DFT results

[r2SCAN with half a core hole] amorphous In-Ga-Zn oxide (In:Ga:Zn = 3:1:1), O atom (neighbours In at 2.11 Å (which has 5 O), In at 2.14 Å (6 O), In at 2.18 Å (6 O), In at 2.31 Å (4 O); 2.59 Å from the defect) at an O vacancy (charge 0; the missing O was bonded to 4 In; nearest metals In at 1.9 Å, In at 2.0 Å, In at 2.6 Å, In at 2.6 Å and In at 3.6 Å) (remark: such values missed their lab check; a learned potential made the glass): ΔE_onset (O K-edge XAS, relative to the same atom without the defect) = -0.14 eV, O K-edge absorption centroid shift relative to the same atom without the defect = -0.02 eV
[LAK with a full core hole on r2SCAN geometries] amorphous InGaZnO4 with a low mass density of 5.24 g cm⁻³, O atom (neighbours Zn at 1.96 Å (which has 4 O), Zn at 1.98 Å (4 O), In at 2.19 Å (6 O), In at 2.22 Å (4 O); 2.51 Å from the defect) at an O vacancy (charge 0; the missing O was bonded to 2 In and 1 Zn; nearest metals In at 1.6 Å, In at 1.7 Å, Zn at 2.2 Å, Ga at 3.2 Å and Zn at 3.3 Å) (remark: such values missed their lab check; a learned potential made the glass): ΔE_onset (O K-edge XAS, relative to the same atom without the defect) = -0.19 eV, O K-edge absorption centroid shift relative to the same atom without the defect = -0.13 eV
[r2SCAN with a full core hole] amorphous Ga2O3, O atom (of a hydroxyl; neighbours Ga at 1.94 Å (which has 5 O), Ga at 1.97 Å (5 O); H at 0.968 Å; 0.97 Å from the defect) at interstitial H (charge +1; as a hydroxyl; nearest metals Ga at 2.4 Å, Ga at 2.5 Å, Ga at 3.0 Å, Ga at 3.3 Å and Ga at 3.4 Å) (remark: such values missed their lab check; a learned potential made the glass): ΔE_onset (O K-edge XAS, relative to the same atom without the defect) = 1.30 eV, O K-edge absorption centroid shift relative to the same atom without the defect = 0.26 eV
[r2SCAN with half a core hole] In-Zn-O in the amorphous phase (In:Zn at. ratio 1:3), O atom (of a hydroxyl; neighbours Zn at 1.99 Å (which has 4 O), Zn at 2.01 Å (4 O), Zn at 2.02 Å (4 O); H at 0.995 Å; 1.0 Å from the defect) at interstitial H (charge +1; as a hydroxyl; nearest metals Zn at 2.5 Å, Zn at 2.5 Å, Zn at 2.5 Å, Zn at 2.6 Å and Zn at 2.7 Å) (remark: such values missed their lab check; a learned potential made the glass): ΔE_onset (O K-edge XAS, relative to the same atom without the defect) = 2.26 eV, O K-edge absorption centroid shift relative to the same atom without the defect = 1.73 eV
[r2SCAN with a full core hole] amorphous In-Ga-Zn-O (In:Ga:Zn = 4:1:1), O atom (neighbours Zn at 1.94 Å (which has 5 O), In at 2.04 Å (6 O), In at 2.05 Å (5 O); 3.16 Å from the defect) at an O vacancy (charge 0; the missing O was bonded to 3 In and 1 Zn; nearest metals In at 1.9 Å, In at 2.0 Å, In at 2.4 Å, Zn at 2.7 Å and Ga at 3.6 Å) (remark: such values missed their lab check; a learned potential made the glass; it may ionize in a larger cell): ΔE_onset (O K-edge XAS, relative to the same atom without the defect) = -0.18 eV, O K-edge absorption centroid shift relative to the same atom without the defect = -0.16 eV
[LAK with a full core hole on r2SCAN geometries] amorphous In-Ga oxide (In:Ga = 3:1), O atom (neighbours Ga at 1.81 Å (which has 4 O), In at 2.12 Å (5 O), In at 2.16 Å (5 O); 3.39 Å from the defect) at an O vacancy (charge 0; the missing O was bonded to 4 In; nearest metals In at 1.9 Å, In at 2.1 Å, In at 2.3 Å, In at 3.0 Å and Ga at 3.2 Å) (remark: such values missed their lab check; a learned potential made the glass; it may ionize in a larger cell): ΔE_onset (O K-edge XAS, relative to the same atom without the defect) = -0.25 eV, O K-edge absorption centroid shift relative to the same atom without the defect = 0.18 eV
[LAK with a full core hole on r2SCAN geometries] amorphous In-Ga-Zn-O (In:Ga:Zn = 4:2:3), O atom (of a hydroxyl; neighbours Zn at 2.02 Å (which has 4 O), In at 2.29 Å (6 O), Zn at 2.32 Å (5 O); H at 0.970 Å; 0.97 Å from the defect) at interstitial H (charge +1; as a hydroxyl; nearest metals Zn at 2.3 Å, Zn at 2.6 Å, Zn at 2.7 Å, In at 2.8 Å and In at 2.8 Å) (remark: such values missed their lab check; a learned potential made the glass): ΔE_onset (O K-edge XAS, relative to the same atom without the defect) = 1.79 eV, O K-edge absorption centroid shift relative to the same atom without the defect = 0.66 eV
[LAK with a full core hole on r2SCAN geometries] amorphous In-Ga-Zn-O (In:Ga:Zn = 2:1:2), O atom (of a hydroxyl; neighbours Zn at 1.94 Å (which has 4 O), In at 2.06 Å (5 O); H at 0.979 Å; 0.98 Å from the defect) at interstitial H (charge +1; as a hydroxyl; nearest metals Zn at 2.5 Å, Zn at 2.5 Å, Zn at 2.5 Å, In at 2.6 Å and In at 2.7 Å) (remark: such values missed their lab check; a learned potential made the glass; the structure isn't a minimum in HSE06): ΔE_onset (O K-edge XAS, relative to the same atom without the defect) = 1.31 eV, O K-edge absorption centroid shift relative to the same atom without the defect = 1.10 eV
[LAK with a full core hole on r2SCAN geometries] amorphous In2O3, O atom (neighbours In at 2.10 Å (which has 5 O), In at 2.17 Å (5 O), In at 2.27 Å (5 O), In at 2.39 Å (6 O); 2.72 Å from the defect) at an O vacancy (charge 0; the missing O was bonded to 4 In; nearest metals In at 2.0 Å, In at 2.0 Å, In at 2.4 Å, In at 2.7 Å and In at 4.0 Å) (remark: such values missed their lab check; a learned potential made the glass; it may ionize in a larger cell): ΔE_onset (O K-edge XAS, relative to the same atom without the defect) = -0.16 eV, O K-edge absorption centroid shift relative to the same atom without the defect = -0.24 eV
[LAK with a full core hole on r2SCAN geometries] amorphous In-Ga-Zn-O (In:Ga:Zn = 2:1:1), O atom (neighbours Ga at 1.83 Å (which has 4 O), Zn at 1.92 Å (4 O), In at 2.17 Å (5 O), In at 2.63 Å (6 O); 2.9 Å from the defect) at an O vacancy (charge +2; the missing O was bonded to 2 In and 1 Ga; nearest metals In at 2.3 Å, Ga at 2.4 Å, In at 2.4 Å, In at 2.7 Å and Ga at 3.5 Å) (remark: such values missed their lab check; a learned potential made the glass; includes a lasting rearrangement of the glass): ΔE_onset (O K-edge XAS, relative to the same atom without the defect) = 0.14 eV, O K-edge absorption centroid shift relative to the same atom without the defect = -0.30 eV
[LAK with a full core hole on r2SCAN geometries] amorphous In-Ga-Zn oxide (In:Ga:Zn = 1:3:2), O atom (neighbours Ga at 1.87 Å (which has 4 O), Ga at 1.92 Å (3 O), In at 2.09 Å (5 O); 2.3 Å from the defect) at an O vacancy (charge 0; the missing O was bonded to 1 In, 1 Ga and 1 Zn; nearest metals Ga at 1.4 Å, Zn at 1.6 Å, In at 2.4 Å, Ga at 3.1 Å and In at 3.4 Å) (remark: such values missed their lab check; a learned potential made the glass): ΔE_onset (O K-edge XAS, relative to the same atom without the defect) = -0.72 eV, O K-edge absorption centroid shift relative to the same atom without the defect = -0.39 eV
[r2SCAN with half a core hole] In-Ga-O in the amorphous phase (In:Ga at. ratio 1:1), O atom (neighbours In at 2.09 Å (which has 6 O), In at 2.11 Å (6 O), In at 2.24 Å (5 O), In at 2.26 Å (6 O); 3.19 Å from the defect) at an O vacancy (charge +2; the missing O was bonded to 1 In and 2 Ga; nearest metals Ga at 1.9 Å, In at 2.5 Å, Ga at 2.7 Å, In at 3.4 Å and Ga at 3.5 Å) (remark: such values missed their lab check; a learned potential made the glass; includes a lasting rearrangement of the glass): ΔE_onset (O K-edge XAS, relative to the same atom without the defect) = 0.22 eV, O K-edge absorption centroid shift relative to the same atom without the defect = 0.27 eV
[r2SCAN with a full core hole] amorphous In-Ga-Zn-O (In:Ga:Zn = 3:1:2), hydroxyl's O at interstitial H (charge +1) (remark: such values missed their lab check; a learned potential made the glass; some sites include a lasting rearrangement of the glass): E_onset(defect) − E_onset(defect-free) for the O K edge of the same atom, averaged over 16 sites = 1.90 eV, minimum signed shift among 16 sites of the O K-edge NEXAFS onset from that of the same atom in the defect-free cell = 0.89 eV, shift of the O K-edge absorption threshold with respect to the same atom in the absence of the defect, maximum across 16 sites = 2.41 eV, O K-edge NEXAFS onset shift scatter (1σ, N = 16 sites) = 0.37 eV, O K-edge XAS onset shift vs. the same atom without the defect (mean of the 6 sites with 2 In and 1 Zn nearest neighbors) = 1.85 eV, shift of the onset of the O K-edge absorption (relative to the same atom without the defect, mean over the 3 sites where it's bonded to 3 In) = 2.29 eV
[r2SCAN with half a core hole] amorphous In-Ga-Zn oxide (In:Ga:Zn = 1:2:1), O atom (of a hydroxyl; neighbours Zn at 1.92 Å (which has 4 O), Zn at 1.99 Å (5 O); H at 0.964 Å; 0.96 Å from the defect) at interstitial H (charge +1; as a hydroxyl; nearest metals Zn at 2.4 Å, Zn at 2.5 Å, Zn at 2.7 Å, Ga at 3.1 Å and Ga at 3.1 Å) (remark: such values missed their lab check; a learned potential made the glass): ΔE_onset (O K-edge XAS, relative to the same atom without the defect) = 1.50 eV, O K-edge absorption centroid shift relative to the same atom without the defect = 1.04 eV
[LAK with a full core hole on r2SCAN geometries] amorphous In-Ga-Zn-O (In:Ga:Zn = 1:3:6), O atom (of a hydroxyl; neighbours Ga at 1.85 Å (which has 5 O), Ga at 2.04 Å (5 O); H at 0.982 Å; 0.98 Å from the defect) at interstitial H (charge +1; as a hydroxyl; nearest metals Zn at 2.4 Å, Ga at 2.4 Å, Ga at 2.5 Å, Ga at 2.5 Å and Zn at 2.6 Å) (remark: such values missed their lab check; a learned potential made the glass; includes a lasting rearrangement of the glass): ΔE_onset (O K-edge XAS, relative to the same atom without the defect) = 2.30 eV, O K-edge absorption centroid shift relative to the same atom without the defect = 0.98 eV
[r2SCAN with a full core hole] In-Zn-O in the amorphous phase (In:Zn at. ratio 1:1), O atom (neighbours Zn at 1.96 Å (which has 4 O), In at 2.08 Å (6 O), In at 2.17 Å (5 O), Zn at 2.31 Å (5 O); 2.68 Å from the defect) at an O vacancy (charge 0; the missing O was bonded to 2 In and 1 Zn; nearest metals In at 1.7 Å, Zn at 1.7 Å, In at 1.8 Å, Zn at 3.4 Å and Zn at 3.5 Å) (remark: such values missed their lab check; a learned potential made the glass): ΔE_onset (O K-edge XAS, relative to the same atom without the defect) = -0.28 eV, O K-edge absorption centroid shift relative to the same atom without the defect = -0.08 eV
[r2SCAN with half a core hole] amorphous In-Ga-Zn oxide (In:Ga:Zn = 5:1:3), O atom (of those within 4 Å) whose 1s level changes most at an O vacancy (charge +2) (remark: such values missed their lab check; a learned potential made the glass; some sites aren't minima in HSE06; some sites include a lasting rearrangement of the glass): E_onset(defect) − E_onset(defect-free) for the O K edge of the same atom, averaged over 16 sites = -0.34 eV, minimum signed shift among 16 sites of the O K-edge NEXAFS onset from that of the same atom in the defect-free cell = -0.98 eV, shift of the O K-edge absorption threshold with respect to the same atom in the absence of the defect, maximum across 16 sites = 0.12 eV, O K-edge NEXAFS onset shift scatter (1σ, N = 16 sites) = 0.33 eV, O K-edge XAS onset shift vs. the same atom without the defect (mean of the 3 sites with 2 In and 2 Zn nearest neighbors) = -0.75 eV, O K-edge XAS onset shift vs. the same atom without the defect (mean of the 4 sites with 3 In and 1 Zn nearest neighbors) = -0.12 eV
[r2SCAN with a full core hole] amorphous In-Ga-Zn-O (In:Ga:Zn = 5:1:6), O atom (of a hydroxyl; neighbours Zn at 2.05 Å (which has 4 O), In at 2.10 Å (6 O), In at 2.54 Å (6 O); H at 0.971 Å; 0.97 Å from the defect) at interstitial H (charge +1; as a hydroxyl; nearest metals Zn at 2.2 Å, Zn at 2.5 Å, In at 2.6 Å, In at 2.7 Å and Ga at 2.9 Å) (remark: such values missed their lab check; a learned potential made the glass): ΔE_onset (O K-edge XAS, relative to the same atom without the defect) = 2.26 eV, O K-edge absorption centroid shift relative to the same atom without the defect = 0.76 eV